Simulation summary

compound; case; method; remark; core-level Ta 4f7/2 binding energy (from the Fermi level, calibrated to one measured line) [eV]; core-level Ta 4f7/2 binding-energy shift (relative to the substrate's own line) [eV]
clean Ta(110) surface; "surface Ta atom (bonded to 10 Ta, and to 2 C and 2 O of the adsorbate; level with the adsorbate-free surface's top heavy atom; one of 2 alike) beside intact adsorbed Mo(CO)6, adsorption density 0.81 nm⁻²"; RPBE ΔSCF on r2SCAN+rVV10 geometries; its lab check passed, but had no case like this; 22.34; 0.77